Crystal	Space group	Method	Remark	Highest zone-center phonon [cm-1]
LaZrTaO6	P-31c	DFT-PBEsol	without LO-TO splitting	727